- MoRu3 (space group P63/mmc), (0001) surface, 6.4 Å film: LDA density of states within about 0.2 eV of the Fermi level 1.155 states/eV per atom